{"compound": "CH3CH2I adsorbate on Rh(111) with an existing adlayer of 1.9 C5H4Me per nm²", "system": "1.57 nm² cell", "method": "rev-vdW-DF2", "shortest I–Rh bond length between adsorbate and surface [angstrom]": 2.67, "length of the longest C-H bond within the adsorbed species [angstrom]": 1.11, "C-C bond length of the adsorbed species [angstrom]": 1.50, "internal C-I bond length of the adsorbate [angstrom]": 2.29}